DFT results

dissociation of an isolated AlHCl2 molecule into AlCl2 and H⁻ upon capture of a free electron
functional: PBE0-D3(BJ)//ωB97X-D3(BJ)
remark: not checked against measurements
minimum energy thermochemically required for the reaction at 0 K: 2.77 eV

the gas-phase dissociative electron attachment e⁻ + HtBu-amd → (CH3)2CNC(CH3)NHC(CH3)3 + CH3⁻, parent molecule: N,N'-di-tert-butylacetamidine
functional: r2SCAN-D4//ωB97X-D3(BJ)
remark: not checked against measurements
minimum energy thermochemically required for the reaction at 0 K: 2.80 eV

GeF(OH)⁻ formation through loss of neutral OH in DEA to gaseous GeF(OH)2
functional: r2SCAN-D4//ωB97X-D3(BJ)
remark: not checked against measurements
minimum energy thermochemically required for the reaction at 0 K: 1.59 eV

the gas-phase ion-pair formation e⁻ + Hf(NMe2)(OMe) → Hf(OMe)⁺ + NMe2⁻ + e⁻
functional: CCSD(T)//ωB97X-D3(BJ)
remark: not checked against measurements; spin-contaminated
minimum energy thermochemically required for the reaction at 0 K: 9.60 eV

gas-phase dissociative ionization e⁻ + GeMe3(NC4H8) → GeMe2(NC4H8) + CH3⁺ + 2 e⁻, ligand: pyrrolidino
functional: B2GP-PLYP-D3(BJ)//ωB97X-D3(BJ)
remark: not checked against measurements
minimum energy thermochemically required for the reaction at 0 K: 13.03 eV

non-resonant production of the fragment ion pair Ir⁻ + CO⁺ by electron impact on gaseous Ir(CO)
functional: B2GP-PLYP-D3(BJ)//ωB97X-D3(BJ)
remark: not checked against measurements
minimum energy thermochemically required for the reaction at 0 K: 15.45 eV

electron-attachment-induced fragmentation of vapor-phase WHCl2 into WCl2⁻ and neutral H
functional: B2GP-PLYP-D3(BJ)//ωB97X-D3(BJ)
remark: not checked against measurements; a ground state's spin is unsure
minimum energy thermochemically required for the reaction at 0 K: 0.91 eV

the gas-phase dissociative electron attachment e⁻ + PMe2(NHtBu) → PMe(NHtBu)⁻ + CH3
functional: B2GP-PLYP-D3(BJ)//ωB97X-D3(BJ)
remark: not checked against measurements
minimum energy thermochemically required for the reaction at 0 K: 2.45 eV